First-principles data

amorphous In₂O₃, O atom (bonded to 4 In; 2.80 Å from the defect) at an O vacancy with one H 2.1 Å away (charge -1; as H on metal; the missing O was bonded to 3 In; the metals nearest to the vacant site are In at 1.6 Å, In at 1.8 Å, In at 2.1 Å, In at 3.6 Å and In at 3.8 Å) by HSE06 on r2SCAN geometries (remark: such values missed their lab check; a learned potential made the glass; it may ionize in a larger cell; metals trap two of the electrons, and in HSE06 such forms are almost never as stable as charge +1) -> ¹⁷O quadrupolar coupling constant C_Q 2.41 MHz
a-Ti₄₈C₁₂N₄₀, generated by melt quenching by PBEsol (remark: some light atoms bonded to each other; a learned potential made the glass) -> minimum C–C interatomic distance 1.36 Å, min. C-to-N NN distance 1.37 Å, min. C-to-Ti NN distance 1.86 Å, minimum N–N interatomic distance 2.41 Å, min. N-to-Ti NN distance 1.86 Å, minimum Ti–Ti interatomic distance 2.58 Å
clean monoclinic HfO₂(1̄11), reaction Sn(NMe2)4 → Sn(NMe2)3* + NMe2* (dissociative adsorption), 1.31 nm² supercell by r2SCAN+rVV10 (remark: crowded by its periodic images; the saddle covers only a later part of the step) -> transition-state interatomic distance of the Sn–O bond made in the reaction 1.99 Å, transition-state interatomic distance of the N–Hf bond made in the reaction 2.21 Å, TS bond length of the Sn–N bond that is cleaved 2.91 Å, lower bound on the imaginary vibrational wavenumber of the transition state 43 cm^-1
Mo-site-doped 2H-MoTe₂ (P63/mmc) with an atomic ratio V/(Mo + V) of 3.12% (4.1×10²⁰ cm⁻³), non-SOC calculation, bulk layered phase, ordered array of charge-neutral dopants, undoped lattice constants from r2SCAN+rVV10 by r2SCAN on r2SCAN+rVV10 geometries (remark: not checked against measurements) -> hole–dopant scattering potential (rms matrix element × cell volume) for states 0.89 Å⁻¹ apart and 0.13 eV from the band edge 60 eV Å³
B_Ru in a-Ru₇₂B₂₈, avg. over sites by r2SCAN (remark: this method missed its lab check; a learned potential made the glass; some hops differ from the host atom's; only 2 sites gave a value; sites were chosen for an easy hop of the host's atom) -> vacancy-mechanism activation energy referenced to Ru self-diffusion, ΔEm − Eb with Eb positive for attraction 0.51 eV
gaseous TeH(OtBu)⁻, doublet, anion of: (tert-butoxo)hydridotellurium by ωB97X-D3(BJ) -> ZPE correction 3.532 eV
4H-SiC in P63mc, Ge on Si's site next to a vacancy of Si, on the hexagonal site of Si and the hexagonal site of Si, net spin 3 μB at charge -1 and 2 μB at charge -2, in a metastable form at charge -2 by HSE06 (remark: the spin is unsure; the pair isn't bound at some charges; such barriers missed their lab check, and real ones can be far lower) -> Marcus electron-capture barrier, q = -1 0.07 eV
zinc oxide (ZnO), Pt_Zn, neutral defect with 2 unpaired electrons, Pt moved off its site, 1 × 10²⁰ defects per cm³ by PBEsol (partly with r2SCAN force constants) + T-matrix and Boltzmann transport (remark: the same calculation in r2SCAN missed its lab check; leaves out scattering by the defect's spin or reorientation; the longest shear waves are probably too slow; sensitive to a small gap between the defect's levels) -> average mass-only phonon-defect scattering rate at 0.5 THz 0.054 ns⁻¹, average mass-only phonon-defect scattering rate at 1 THz 1.1 ns⁻¹
N_O + F near the interface of amorphous SiO₂ on amorphous InGaZnO₄, 1.3 Å deep in a-InGaZnO₄, measured from interface 1 by r2SCAN (remark: one site in one model; includes a wider rearrangement of the stack; a lower state of another sort isn't counted; an unsure charge correction; its depth differs with its charge; not checked against measurements) -> fluorine binding energy with respect to interstitial F 5.1 Å into amorphous InGaZnO₄ (positive = bound), Fermi level at the valence-band maximum of amorphous InGaZnO₄ 2.06 eV, F binding energy relative to interstitial F 5.1 Å into a-InGaZnO₄, positive if bound, EF at midgap of a-InGaZnO₄ 2.03 eV
Ba-doped polar orthorhombic Hf₀.₇₅Zr₀.₂₅O₂ (Pca2₁) with Ba on 6.25% of cation sites and charge-compensating vacancies on 3.12% of O sites, mechanically free, single Hf₂₃Zr₇Ba₂O₆₂ SQS, monodomain, long axis as 1, polarization as 3, sign of P taken from the fluorite reference by PBEsol (remark: not checked against measurements) -> e33 -1.48 C/m², e31 -1.50 C/m², e32 -1.82 C/m², e15 -0.31 C/m², e24 0.51 C/m²
Zr_Mo with adjacent adsorbed H in monolayer 2H-MoTe₂ without substrate by r2SCAN+rVV10 (remark: the same atoms are lower as another defect; not checked against measurements) -> formation energy when neutral (from hcp Zr, H2 gas and bcc Mo) -0.67 eV
unsupported 3-cation-layer Hf₀.₅Zr₀.₅O₂ (011) slab cleaved from the antipolar Pbca phase, clean slab, Hf and Zr on alternating planes, indexed to a 10.0 × 5.2 × 5.1 Å bulk cell by one-shot HSE06 on r2SCAN+rVV10 orbitals and geometries (remark: not checked against measurements; the film left that phase as it relaxed, and what it became depends on the search) -> surface excess energy per unit area relative to the parent crystal, averaged over both sides 1.208 J m-2
adsorbate-free Rh(111) surface, ordered monolayer of the thiol C6H5F9S (R-SH → RS* + ½ H2, R = 1H,1H,2H,2H-perfluorohexyl), coverage 2.3 molecules nm⁻², 1 per surface cell by optB88-vdW on rev-vdW-DF2 geometries (remark: not checked against measurements) -> energy of reaction per attached molecule starting from the unfunctionalised substrate and the gas (negative if downhill) -2.48 eV
gallium arsenide (GaAs), W_Ga, total spin moment of 2 μB in the +1 charge state and 1 μB in the 0 charge state by HISS (remark: the spin is unsure; such values missed their lab check) -> vertical emission energy for radiative electron capture at charge state +1 0.57 eV, vertical photoionization energy for electron emission from charge state 0 0.72 eV, vertical photoluminescence energy for hole capture at charge 0 1.00 eV, vertical absorption energy for exciting a valence band electron to the defect at charge +1 1.15 eV
PtSSe-on-ZrS₂ bilayer with the PtSSe layer ordered S-Pt-Se upward, in the intermediate stacking midway between AbC AcB and AbC BaC, registry given bottom first, anions in caps, strained to a shared lattice constant a by HSE06-D3(BJ) on r2SCAN+rVV10 geometries (remark: not checked against measurements; sensitive to the layer spacing, which this method didn't relax) -> total energy relative to the AbC AcB stacking 28.76 meV per unit cell
gallium nitride (GaN), V_Ga-Zn_Ga associate, total spin moment of 3 μB in the -1 charge state and 2 μB in the -2 charge state by DD-r2SCAN (remark: the spin is unsure; the pair isn't bound at some charges; such barriers missed their lab check, and real ones can be far lower) -> Marcus electron-capture barrier, q = -1 0.60 eV
an N vacancy near the interface of Al2O3 on Al0.25Ga0.75N(0001), 6.1 Å into the Al0.25Ga0.75N from interface 2, the N face, (000-1), of Al0.25Ga0.75N against Al2O3, at a site bonded to 4 Ga, Fermi level at the VBM of Al0.25Ga0.75N, against N2 molecules by r2SCAN (remark: one site in one model; not checked against measurements) -> formation energy, charge state +2 1.11 eV, formation energy, charge state +1 1.55 eV, formation energy, charge state 0 4.24 eV, formation energy, charge state -1 7.02 eV
reaction Ru(EtCp)2* → Ru(cyclo[C(CH2CH3)CCHCHCH])(EtCp)* + H* on Ru(10-15) precovered with 5.9 CO per nm², supercell area of 1.69 nm² by harmonic transition-state theory on r2SCAN+rVV10//rev-vdW-DF2 (remark: the same calculation in rev-vdW-DF2 missed its lab check on clean surfaces' barriers; the barrier may be too low, as DFT didn't follow the whole path; any barrier to entering the layer is left out; may be too fast, as any rise to the separated fragments isn't counted) -> log10 γ (reaction probability per gas-phase collision with the surface, no blocking by the layer, 300 °C) 0.0
aqueous conversion of [Te(H2PO4)(OH)3] (seesaw, singlet, ligand bound by 1 phosphoryl O, protonated at phosphoryl O ×2) to [Te(H2PO4)(OH)3(H2O)] (square pyramidal, singlet, ligand bound by 1 phosphoryl O, protonated at phosphoryl O ×2), balanced by liquid water; ligand, in any protonation state: phosphate by PBE0-D3(BJ)/SMD//B3LYP-D4 with no outer waters (remark: not checked against measurements) -> standard Gibbs free energy change at 25 °C 8.1 kJ/mol
diamond (C), Cᵢ-As_C associate, charge +2, spin 1/2, about Cs symmetry, nucleus: C with 3 C at 1.40 to 1.49 Å and 1 As at 1.82 Å, 2.15 Å from the atom with the most spin by HSE06 -> A_iso(¹³C) 78.2 MHz, ¹³C anisotropic hyperfine parameter b (A∥ = a + 2b) 11.1 MHz, spin density integrated over the atom's Voronoi cell 0.086 electrons, site-projected net spin of s character (PAW sphere) 0.012 electrons, p-orbital spin population in the atom's PAW sphere 0.057 electrons
clean Ag(111) slab, etch step CF4(g) → CF3 (on 1 Ag) + F (on 3 Ag) (CF4 breaking its C-F bond), 1.15 nm² supercell by transition-state theory on RPBE//r2SCAN+rVV10 (remark: not checked against measurements) -> log10 of the pseudo-first-order rate constant in s⁻¹ per free site, from the gas at 1 Torr and 25 °C -33.5, log10 of the pseudo-first-order rate constant in s⁻¹ per free site, from the gas at 1 Torr and 250 °C -17.2, log10 of the pseudo-first-order rate constant in s⁻¹ per free site, from the gas at 1 Torr and 600 °C -8.3
rutile TiO₂, Pd_Ti, charge -2, spin 1, about D2h symmetry, nucleus: Ti with 6 O at 1.86 to 2.03 Å, 3.53 Å from the atom with the most spin, mean of 4 alike by PBEsol on HSE06 geometries (remark: hardly checked against measurements for such a metal; the orbital term is left out, and may be large) -> ⁴⁷Ti anisotropic hyperfine coupling b (A∥ = a + 2b) 0.41 MHz
Si dangling bond (backed by three O) with added O near the interface of nitrided SiO2 on Si(001), 5.9 Å deep in a-SiO₂, measured from interface 1 by HSE06 (remark: one site in one model; the passivant also bonds to other atoms) -> total spin magnetic moment (q = -1) 0.00 Bohr magnetons, length of the shortest bond formed by the O atom, with Si, charge state -1 1.578 Å, atomic charge of O in the intrinsic atomic orbital basis, charge state -1 -0.95 e
tetragonal ZrSiO₄ in I4₁/amd, tetragonal, Be_Zr, chemical potentials referenced to the elemental phases by r2SCAN with HSE06 band edges (remark: not checked against measurements) -> energy of defect formation with the Fermi level at the gap centre 7.21 eV, stable charge state q at midgap EF -2 e